Simulation summary

InAgScY [F-43m], neutral indium-on-silver antisite defect (InAg), 32-atom cell, from the pure elements by optB88-vdW (remark: doubtful: it includes the strain energy of another functional's geometry) → formation enthalpy -0.1 eV
ZnMgO₂ [P3m1], neutral helium interstitial (Heᵢ), 36-atom cell, from the pure elements by SCAN (remark: doubtful: it includes the strain energy of another functional's geometry) → formation enthalpy 1.1 eV
Ag₂Mn₂AsS₆ [C2/m] by HSE06 hybrid DFT (remark: not the ground state; doubtful: it includes the strain energy of another functional's geometry) → formation energy -0.2 eV atom⁻¹
Cu2AlBSe4 [I-4], (100) surface, 13.4 Å film by HSE06 hybrid DFT → surface formation energy 0.8 J/m²
Al₂HfSc₄ [R-3m], (10-11) facet, 8.2 Å film by GGA-PBEsol → average DOS within approximately ±0.2 eV of the Fermi level 1.629 states/eV per atom
LiKS, (100)-cut slab, about 13 Å thick, with Cs for the outermost K by HISS+SOC → calculated direct gap E_g,dir 3.511 eV
ZnAuLaAs₂ [P3m1], cadmium substitutional on zinc (CdZn), 1 in 9 by BEEF-vdW → average DOS within approximately ±0.4 eV of the Fermi level 0.110 states/eV per atom
MgSe (magnesium selenide) [R3m], iodine substitutional on selenium (ISe) (site 3 of 3), 1 in 12 by r2SCAN meta-GGA → unit-cell edge length a 4.255 Å, unit cell dimension c 31.04 Å, average nearest-neighbor distance at the 4-coordinate dopant site 3.059 Å, per-atom volume change ΔV/V_0 2.801 %